Simulation summary

We ran LDA against the same mixture on Ba6Dy3GaO12 (P2/c) (compare: mixture) and found that its formation energy with respect to competing phases (LDA) is 24 meV per atom.

When orthorhombic K$_{2}$CoVO$_{4}$(OH) (Ama2) is calculated with r²SCAN+U, the D$_{calc}$ is 2.67 g cm⁻³ and the decomposition energy (negative if stable) is 29 meV per atom.

We ran r2SCAN on monoclinic CoFe$_{2}$Se$_{4}$ (P2$_{1}$/m) (remark: the magnetic order is undecided) and found that its site magnetic moment (max.) is 3.26 μ_B, its spontaneous magnetization is 0.00 T and its modulus of the electron spin polarization P(E$_{F}$) is 0.0 %.

When hexagonal caesium lead bromide (P6$_{3}$/mmc) is calculated with HSEsol, the calculated smallest valence-to-conduction band separation at the same k-point is 3.85 eV, the D$_{calc}$ is 4.85 g cm⁻³ and the decomposition energy (negative if stable) is 37 meV per atom. Experimentally, CsPbBr3 (orthorhombic, Pnma) has a density of 4.87 g/cm³ (300 K).